Calculated properties

Task: estimate the r2SCAN result for cubic Cu6Ag4F19 (space group I23).
Answer: volume 13.1 Å^3/atom

Task: estimate the r2SCAN result for cubic GdP (space group Fm-3m).
Answer: real part of the relative permittivity at 633 nm 7.6 and imaginary part of the dielectric function at 633 nm 10

Q: What does r2SCAN give for tetragonal ZnPd2Ti2 (space group P4/mbm)?
A: The ΔE_f is -0.43 eV atom⁻¹.

Q: What does r2SCAN+rVV10 give for triclinic C18H17Cl2NO5 (space group P1)?
A: The valence-band separation E_v1 − E_v2 is 0.63 eV.

Task: estimate the r2SCAN+U+rVV10 result for monoclinic Ga2MnBr4Cl4 (space group C2/m).
Answer: electric field gradient (EFG) V_zz at manganese nuclei -1.67 ×10²¹ V/m², η of the EFG at Mn 0.84, magnitude of the Mn quadrupole coupling constant 13.3 MHz, highest-frequency Mn NQR line 3.62 MHz, electric field gradient (EFG) V_zz at gallium nuclei -4.47 ×10²¹ V/m² and η of the EFG at Ga 0.67

Q: What does r2SCAN give for CaIn15Sn4 (space group P4/mmm)?
A: The number of electrons in occupied 5p states per Sn atom is 2.3 and the occupied Sn 5p band center relative to the Fermi level is -3.10 eV.

Task: estimate the r2SCAN result for orthorhombic InSc2Se4 (space group Cmcm).
Answer: real part of the relative permittivity at 633 nm 12 and imaginary part of the dielectric function at 633 nm 4.9

Task: estimate the r2SCAN result for tetragonal In2ZnBa6 (space group P42/mnm).
Answer: distance between the nearest barium and zinc atoms 3.41 angstrom and distance between the nearest barium and indium atoms 3.75 angstrom